DFT results

Sr5Pb3 in I4/mcm, tetragonal was studied in r2SCAN, where its DOS at the Fermi level equals 0.23 per eV per atom.
Within r2SCAN+rVV10, C14H10N4S2 in P2_1/c, monoclinic is found to have an electron effective mass mn* (density of states) of 9.9 m₀, an effective density of states in the conduction band at 300 K of 7.8e+20 cm⁻³, a gap to the next-higher conduction band of 0.00 eV, an effective mass of holes of 9.5 m₀, an effective hole mass for density of states calculations of 7.5 m₀ and a Nv at 300 K of 5.2e+20 cm⁻³.
orthorhombic CuSe was studied in r2SCAN, where its ρ × λ (worst axis) equals 132 ×10⁻¹⁶ Ω m².
AgCrSnSe2S2 in Imm2, orthorhombic was studied in HSE06, where its theoretical Eg (direct) equals 0.83 eV and its theoretical Eg^SOC equals 0.80 eV.
Sr2Ag6Ga3 in R-3c, rhombohedral was studied in r2SCAN, where its ε2^inter(3 eV) equals 11 and its ε2^inter(5 eV) equals 4.1.
ordered Ca3Sb1.5P0.5 in P2_1/c, monoclinic was studied in r2SCAN with spin–orbit coupling, where its hole-band spin splitting equals 0.00 meV, its coefficient α of the SOC-induced valence-band spin splitting equals 0.00 eV Å, its SOC-induced conduction-band spin splitting equals 0.00 meV and its conduction band spin splitting parameter αc equals 0.00 eV Å.
Within r2SCAN+U, Sr4CoO6 in R-3c, rhombohedral is found to have a magnetisation μ0M of 0.074 T.
Within r2SCAN+U, CeGd2TaO7 in Cmcm is found to have an electron effective mass mn* (density of states) of 4.6 m₀, an effective density of states in the conduction band at 300 K of 2.5e+20 cm⁻³, an energy separation to the next conduction band of the same spin of 0.00 eV, an effective mass of holes of 46 m₀, an effective hole mass for density of states calculations of 22 m₀ and a Nv at 300 K of 2.5e+21 cm⁻³.
NbSn2 in P6_222, hexagonal was studied in r2SCAN, where its R at λ = 450 nm equals 53 %, its R at λ = 550 nm equals 54 %, its R at λ = 633 nm equals 56 % and its R at λ = 650 nm equals 56 %.
fibrous red P was studied in r2SCAN+rVV10 shifted to the HSE06 gap, where its RI (long-wavelength limit) equals 2.93, its ion-clamped dielectric constant equals 8.61, its refractive index at 589 nm equals 3.25, its long-wavelength refractive-index anisotropy equals 0.366, its birefringence at 589 nm equals 0.494 and its threshold energy for direct absorption of 1 per micrometer equals 2.51 eV. In experiments on P (black phosphorus, Cmce), the size of the birefringence is 0.245 (at 520 nm). In experiments on P (isometric (colorless or yellow), I-43m), the refractive index is 2.158 (at 486 nm).
Within r2SCAN, ScFeGe in P-62m is found to have a cell volume per atom of 16.4 Å³/atom.
Cs2Re2S5 in R-3c, rhombohedral was studied in r2SCAN+rVV10, where its electric field gradient Vzz at Cs equals 9.29 ×10²¹ V/m², its quadrupole asymmetry parameter for cesium equals 0.78, its magnitude of the Cs quadrupole coupling constant equals 0.770 MHz, its highest nuclear quadrupole resonance frequency of cesium equals 0.154 MHz, its electric field gradient Vzz at Re equals -10.8 ×10²¹ V/m² and its quadrupole asymmetry parameter for rhenium equals 0.04.
YPdAuIn in F-43m was studied in r2SCAN, where its Y 4d PDOS per atom integrated over occupied states equals 2.1, its occupied Y 4d band centre relative to EF equals -2.89 eV, its Pd 4d PDOS per atom integrated over occupied states equals 9.4, its occupied Pd 4d band centre relative to EF equals -2.92 eV, its Au 5d PDOS per atom integrated over occupied states equals 9.6 and its occupied Au 5d band centre relative to EF equals -5.08 eV.
Within r2SCAN, Li2CuPdO4 in P2/m, monoclinic is found to have an electron effective mass mn* (density of states) of 0.88 m₀, an effective density of states in the conduction band at 300 K of 2.1e+19 cm⁻³, an energy separation to the next conduction band of the same spin of 0.13 eV, an effective mass of holes of 4.6 m₀, an effective hole mass for density of states calculations of 6.0 m₀ and a Nv at 300 K of 3.7e+20 cm⁻³.
Within r2SCAN+rVV10 shifted to the HSE06 gap, RbKAgAs in P2_1/m, monoclinic is found to have a RI (long-wavelength limit) of 2.56, an ion-clamped dielectric constant of 6.54, a refractive index at 589 nm of 3.20, a long-wavelength refractive-index anisotropy of 0.408, a birefringence at 589 nm of 0.989 and a threshold energy for direct absorption of 1 per micrometer of 2.15 eV.
Within HSE06, MgBr2·2H2O in C2/m, monoclinic is found to have a theoretical E_gap of 5.81 eV.